an orthorhombic GaIn4P2As3(100) slab (Imm2) (4.2-Å-thick slab) was studied in PBE, where its ionization potential (IP) equals 5.15 eV. a monoclinic ordered Ge0.5Si0.5O2(100) slab (P21) (8.8-Å-thick slab) was studied in PBE+D3(BJ), where its ionization potential (IP) equals 8.26 eV. The (100) surface plane of lautite (CuAsS) (11.2-Å-thick slab) was studied in PBE+D3, where its ionization potential (IP) equals 4.28 eV. Within PBE+SOC, the (010) surface of InI (Cmcm) (12.5 Å film) is found to have an ionization potential (IP) of 4.78 eV. Within PBE, a two-dimensional crystal of ordered HfSe1.5S0.5 is found to have an ionization potential (IP) of 5.58 eV. a tetragonal Li2ClF(110) slab (P4/mmm) (7.2-Å-thick slab) was studied in PBEsol (remark: doubtful: the cells may differ in a second way, such as a distortion that only some of them made, so their differences needn't come from the stated change), where its ionization potential (IP) equals 7.34 eV. a hexagonal cesium cadmium tribromide(10-10) slab (P63/mmc) (6.6-Å-thick slab) was studied in LDA, where its ionization potential (IP) equals 5.93 eV. a hexagonal ordered Ge0.75Si0.25(10-10) slab (P63mc) (d_slab = 10.4 Å, hydrogen termination) was studied in PW91, where its ionization potential (IP) equals 4.50 eV.